First-principles data

Task: estimate the PBE result for SnGe2SeTe2 (P3m1).
Answer: second-order elastic constant C33 36.26 GPa, second-order elastic constant C44 24.53 GPa, Poisson's ratio (Hill) 0.224, longitudinal sound speed in the polycrystalline material 3.260 km/s, aggregate shear-wave velocity V_S 1.943 km/s and Debye temperature from elastic constants 210.6 K

Q: What does PBE give for Nb3NiZn (I4mm)?
A: The second-order elastic constant C33 is 250.3 GPa and the second-order elastic constant C44 is 49.24 GPa.

Q: What does PBEsol give for ScInN2 (P4/mmm)?
A: The second-order elastic constant C33 is 311.8 GPa, the second-order elastic constant C44 is 130.3 GPa, the Poisson's ratio (Hill) is 0.242, the longitudinal sound speed in the polycrystalline material is 7.369 km/s, the aggregate shear-wave velocity V_S is 4.297 km/s and the Debye temperature from elastic constants is 622.1 K.

Task: estimate the PBEsol result for TaW2C3 (P-6m2).
Answer: second-order elastic constant C33 919.7 GPa, second-order elastic constant C44 234.7 GPa, Poisson's ratio (Hill) 0.234, longitudinal sound speed in the polycrystalline material 6.760 km/s, aggregate shear-wave velocity V_S 3.986 km/s and Debye temperature from elastic constants 598.5 K

Task: estimate the PBEsol result for HfZr3Nb2N6 (P-6m2).
Answer: second-order elastic constant C33 569.2 GPa, second-order elastic constant C44 138.1 GPa and Poisson's ratio (Hill) 0.260

Q: What does PBEsol give for Li2MgBi (P4/mmm)?
A: The second-order elastic constant C33 is 58.48 GPa, the second-order elastic constant C44 is 25.14 GPa, the Poisson's ratio (Hill) is 0.169, the longitudinal sound speed in the polycrystalline material is 3.829 km/s, the aggregate shear-wave velocity V_S is 2.417 km/s and the Debye temperature from elastic constants is 287.2 K.

Q: What does PBE give for LaSi2TaO8 (I-4m2)?
A: The second-order elastic constant C33 is 429.1 GPa, the second-order elastic constant C44 is 54.62 GPa, the Poisson's ratio (Hill) is 0.330, the longitudinal sound speed in the polycrystalline material is 6.824 km/s, the aggregate shear-wave velocity V_S is 3.435 km/s and the Debye temperature from elastic constants is 499.9 K.

Task: estimate the PBEsol result for In2GaAlSb4 (P-4m2).
Answer: second-order elastic constant C33 67.56 GPa, second-order elastic constant C44 30.88 GPa, Poisson's ratio (Hill) 0.281 and H_V (empirical estimate) 3.611 GPa

Task: estimate the vdW-DF-C09 result for Li6CuAl (P-6m2).
Answer: second-order elastic constant C33 70.96 GPa, second-order elastic constant C44 7.63 GPa and Poisson's ratio (Hill) 0.338

Task: estimate the PBEsol result for Ag2CuAl (P3m1).
Answer: second-order elastic constant C33 204.8 GPa and second-order elastic constant C44 38.28 GPa

Task: estimate the PBEsol result for Cu2InAlO4 (P-3m1).
Answer: second-order elastic constant C33 438.7 GPa and second-order elastic constant C44 25.48 GPa

Task: estimate the PBE result for InAg3O2 (R-3m).
Answer: second-order elastic constant C33 70.18 GPa and second-order elastic constant C44 4.25 GPa

Q: What does PBEsol give for TiMoAlC (P-3m1)?
A: The second-order elastic constant C33 is 311.1 GPa and the second-order elastic constant C44 is 142.8 GPa.

Task: estimate the PBEsol result for Th2Zn (I4/mcm).
Answer: second-order elastic constant C33 106.2 GPa, second-order elastic constant C44 40.01 GPa, Poisson's ratio (Hill) 0.316, longitudinal sound speed in the polycrystalline material 3.226 km/s, aggregate shear-wave velocity V_S 1.673 km/s and Debye temperature from elastic constants 188.9 K

Q: What does PBEsol give for Mo3CP2 (R32)?
A: The second-order elastic constant C33 is 523.3 GPa and the second-order elastic constant C44 is 185.4 GPa.

Task: estimate the PBE+D3(BJ) result for ZnCd3Cl6Br2 (P3m1).
Answer: second-order elastic constant C33 20.54 GPa, second-order elastic constant C44 5.18 GPa and highest Γ-point phonon frequency of the simulation cell 238.1 1/cm